DFT results

When $\mathrm{O_{i}}$-$\mathrm{Ga_{Ge}}$ in diamond-cubic Ge in Fd$\bar{3}$m, No. 227 (at the measured lattice, charge -1, C1 but nearly Cs symmetry) is calculated with hybrid DFT (HSE06), the average O–Ge bond length (2 bonds of the defect O, 64-site supercell, single k-point) is 1.772 Å.